DFT results

At the r2SCAN level, tetragonal SrPd9Al2 (I4_1/amd) shows an absorptive part ε_2 of the interband dielectric function averaged from 800 to 2500 nm of 26.
At the r2SCAN level, hexagonal YHf3 (P6_3/mmc) shows an absorptive part ε_2 of the interband dielectric function averaged from 800 to 2500 nm of 37.
According to r2SCAN, tetragonal FeNiAu2 (P4mm) has an absorptive part ε_2 of the interband dielectric function averaged from 800 to 2500 nm of 36.
According to r2SCAN, hexagonal Sc3CoAl3Ge2 (P-62m) has an absorptive part ε_2 of the interband dielectric function averaged from 800 to 2500 nm of 15.
According to r2SCAN, orthorhombic SmRhBi (Pnma) has an absorptive part ε_2 of the interband dielectric function averaged from 800 to 2500 nm of 18.
At the r2SCAN level, orthorhombic CaCuSn2 (Cmcm) shows an absorptive part ε_2 of the interband dielectric function averaged from 800 to 2500 nm of 18.
At the r2SCAN level, orthorhombic TaV3Mn4 (Pmmm) shows an absorptive part ε_2 of the interband dielectric function averaged from 800 to 2500 nm of 28.
At the r2SCAN+rVV10 level, tetragonal TaSiSe (P4/nmm) shows an absorptive part ε_2 of the interband dielectric function averaged from 800 to 2500 nm of 12.
According to r2SCAN, hexagonal MgTi4AlN2 (P-6m2) has an absorptive part ε_2 of the interband dielectric function averaged from 800 to 2500 nm of 37.
At the r2SCAN level, tetragonal CaPd2P2 (I4/mmm) shows an absorptive part ε_2 of the interband dielectric function averaged from 800 to 2500 nm of 9.8.
According to r2SCAN, orthorhombic LaNiCuAl5 (Imm2) has an absorptive part ε_2 of the interband dielectric function averaged from 800 to 2500 nm of 24.
According to r2SCAN, rhombohedral CaZrAs2 (R-3m) has an absorptive part ε_2 of the interband dielectric function averaged from 800 to 2500 nm of 12.
According to r2SCAN, hexagonal BaRh6Si4 (P-6m2) has an absorptive part ε_2 of the interband dielectric function averaged from 800 to 2500 nm of 31.
At the r2SCAN level, tetragonal HfPt5As (P4/mmm) shows an absorptive part ε_2 of the interband dielectric function averaged from 800 to 2500 nm of 36.
At the r2SCAN level, orthorhombic BaAgAu3 (Cmcm) shows an absorptive part ε_2 of the interband dielectric function averaged from 800 to 2500 nm of 28.
At the r2SCAN level, tetragonal SrCoIrB2 (I-4m2) shows an absorptive part ε_2 of the interband dielectric function averaged from 800 to 2500 nm of 21.